Computed values

Crystal & System & Theory & Result \\
\hline
Ru(Me-amd)2(CO)2 adsorbed on Ru(0001) precovered with 5.0 O per nm² & 1.59 nm² cell, Me-amd: N,N'-dimethylacetamidinate & rev-vdW-DF2 & longest intra-adsorbate Ru-C bond length 2.18 Å; longest intra-adsorbate C-O bond length 1.21 Å \\
RuCl2(CO)3 on the mixed aluminum/ruthenium-terminated RuAl (110) surface & - & rev-vdW-DF2 & longest intra-adsorbate Ru-C bond length 2.06 Å; longest intra-adsorbate C-O bond length 1.24 Å; intra-adsorbate Ru–Cl bond length 2.61 Å \\